{"compound": "NbPt3S6Se2", "space_group": "P2/m", "method": "PBE+D3(BJ)", "remark": "doubtful", "density of states within about 0.4 eV of the Fermi level [states/eV per atom]": 0.355}
{"compound": "VNbO4", "space_group": "P21", "system": "spins ferromagnetic", "method": "LDA", "density of states within about 0.4 eV of the Fermi level [states/eV per atom]": 0.475, "spin polarisation near the Fermi level [%]": 72.57, "largest spin moment on one atom [μB]": 1.331}
{"compound": "cubic ReO3", "system": "initial structure: Im-3", "method": "r2SCAN", "density of states within about 0.4 eV of the Fermi level [states/eV per atom]": 0.224, "energy relative to the Pm-3m structure [meV/atom]": -8.99}
{"compound": "Nb3Te4", "space_group": "P63/m", "system": "under uniaxial strain of -2% in the [1-100] direction", "method": "WC", "density of states within about 0.4 eV of the Fermi level [states/eV per atom]": 0.452}
{"compound": "CrVO4", "space_group": "P-421m", "system": "+2.4% biaxial strain in the (100) plane, other dimensions held", "method": "PBE", "density of states within about 0.4 eV of the Fermi level [states/eV per atom]": 0.377, "spin polarisation near the Fermi level [%]": 86.16, "largest spin moment on one atom [μB]": 2.392, "energy relative to the unstrained cell [meV/atom]": 15.91, "mean in-plane stress, positive in tension [GPa]": 10.55, "experiment": "unstrained CrVO4 (CrVO4 type, Cmcm): ordered moment 2.1 μB (for Cr, neutron diffraction)"}
{"compound": "NbMo3N4", "space_group": "P-6m2", "system": "P-6m2 site ordering, fraction of unlike pairs = 6%", "method": "PBE", "density of states within about 0.4 eV of the Fermi level [states/eV per atom]": 0.447, "energy relative to the P-6m2 order with 12% unlike pairs [meV/atom]": -0.131}
{"compound": "TaNbCN", "space_group": "P3m1", "system": "on the lattice of TaMoCN", "method": "PBEsol", "density of states within about 0.4 eV of the Fermi level [states/eV per atom]": 0.466}
{"compound": "WMo3N4", "space_group": "P63mc", "system": "at 2.5 GPa", "method": "PBEsol", "density of states within about 0.4 eV of the Fermi level [states/eV per atom]": 0.398}